Simulation summary

Compound	System	Functional	Remark	Result
amorphous In-Ga-Zn-O (In:Ga:Zn = 1:1:4)	Zn atom (bonded to 4 O at 1.95 to 2.03 Å), quenched sample no. 1, free of defects	r²SCAN with semicore states	such values missed their lab check; a learned potential made the glass; the sign means little, as η is near 1	QCC C_Q for Zn-67 -17.1 MHz
amorphous InGaZnO4 of low density (5.24 g/cm³)	Zn atom (bonded to 4 O and 1 H; to 4 O without the defect; 1.81 Å from the defect) at interstitial H (charge -1; as H on metal; nearest metals Zn at 1.7 Å, Zn at 1.8 Å, In at 3.1 Å, In at 3.4 Å and Zn at 3.7 Å)	r²SCAN	such values missed their lab check; a learned potential made the glass; the structure isn't a minimum in HSE06; usually not the lowest form at this charge; includes a lasting rearrangement of the glass	QCC C_Q for Zn-67 -15.7 MHz; η (EFG) 0.77
amorphous In-Zn-O with In:Zn = 1:3	Zn atom (bonded to 4 O; 3.26 Å from the defect) at an O vacancy (charge 0; the missing O was bonded to 4 Zn; nearest metals Zn at 1.5 Å, Zn at 1.9 Å, Zn at 2.2 Å, Zn at 2.3 Å and Zn at 3.3 Å)	LAK on r²SCAN geometries	such values missed their lab check; a learned potential made the glass; includes a lasting rearrangement of the glass	QCC C_Q for Zn-67 13.2 MHz
amorphous In-Zn oxide (In:Zn = 1:2)	Zn atom (bonded to 4 O; 2.47 Å from the defect) at interstitial H (charge +1; as a hydroxyl; nearest metals Zn at 2.5 Å, In at 2.5 Å, In at 2.7 Å, In at 2.7 Å and In at 2.8 Å)	HSE06 on r²SCAN geometries	such values missed their lab check; a learned potential made the glass	QCC C_Q for Zn-67 -25.9 MHz
amorphous In-Ga-Zn oxide (In:Ga:Zn = 1:3:2)	Zn atom (bonded to 4 O at 1.92 to 2.13 Å), defect-free, quenched sample 5	r²SCAN with semicore states	such values missed their lab check; a learned potential made the glass	QCC C_Q for Zn-67 22.8 MHz
amorphous Ga-Zn-O with Ga:Zn = 1:1	Zn atom (bonded to 4 O at 1.89 to 2.01 Å), quenched sample no. 2, free of defects	r²SCAN	such values missed their lab check; a learned potential made the glass	QCC C_Q for Zn-67 17.1 MHz; η (EFG) 0.65
amorphous In-Ga-Zn-O (In:Ga:Zn = 4:2:3)	Zn atom (bonded to 4 O and 1 H; to 4 O without the defect; 2.01 Å from the defect) at interstitial H (charge -1; as H on metal; nearest metals Zn at 1.6 Å, Zn at 2.0 Å, Ga at 2.5 Å, In at 3.2 Å and In at 3.2 Å)	LAK on r²SCAN geometries	such values missed their lab check; a learned potential made the glass; usually not the lowest form at this charge	QCC C_Q for Zn-67 11.5 MHz
amorphous In-Ga-Zn-O (In:Ga:Zn = 5:1:6)	Zn atom (bonded to 4 O; 3.73 Å from the defect) at interstitial H (charge +1; as a hydroxyl; nearest metals Zn at 2.4 Å, Zn at 2.4 Å, In at 2.5 Å, Zn at 2.8 Å and In at 2.9 Å)	LAK on r²SCAN geometries	such values missed their lab check; a learned potential made the glass	QCC C_Q for Zn-67 -12.8 MHz
amorphous In-Ga-Zn-O (In:Ga:Zn = 3:2:1)	Zn atom (bonded to 4 O; 3.29 Å from the defect) at interstitial H (charge -1; as a hydroxyl; nearest metals Zn at 2.6 Å, Ga at 2.6 Å, In at 2.8 Å, Ga at 2.9 Å and Zn at 3.3 Å)	HSE06 on r²SCAN geometries	such values missed their lab check; a learned potential made the glass; metals trap two of the electrons, and in HSE06 such forms are almost never as stable as charge +1; includes a lasting rearrangement of the glass	QCC C_Q for Zn-67 23.7 MHz
amorphous In-Ga-Zn-O (In:Ga:Zn = 3:1:2)	Zn atom (bonded to 4 O at 1.95 to 2.01 Å), quenched sample no. 5, free of defects	LAK on r²SCAN geometries	such values missed their lab check; a learned potential made the glass; the sign means little, as η is near 1	QCC C_Q for Zn-67 -12.3 MHz
amorphous In-Ga-Zn-O (In:Ga:Zn = 1:1:2)	Zn atom (bonded to 4 O at 1.93 to 2.11 Å) (the higher in coupling of 2 such), quenched sample no. 2, free of defects	HSE06 on r²SCAN geometries	such values missed their lab check; a learned potential made the glass; the sign means little, as η is near 1	QCC C_Q for Zn-67 20.2 MHz